[r2SCAN] NaCl-type silver(I) fluoride: imaginary part of the interband dielectric function at 0.5 eV = 0.00, imaginary part of the interband dielectric function at 0.75 eV = 0.00, imaginary part of the interband dielectric function at 1 eV = 0.00, imaginary part of the interband dielectric function at 1.25 eV = 0.00, imaginary part of the interband dielectric function at 1.5 eV = 0.31, imaginary part of the interband dielectric function at 2 eV = 1.8
[r2SCAN] Y5ZrPt6 (Immm): imaginary part of the interband dielectric function at 0.5 eV = 44, imaginary part of the interband dielectric function at 0.75 eV = 23, imaginary part of the interband dielectric function at 1 eV = 16, imaginary part of the interband dielectric function at 1.25 eV = 9.9, imaginary part of the interband dielectric function at 1.5 eV = 10, imaginary part of the interband dielectric function at 2 eV = 12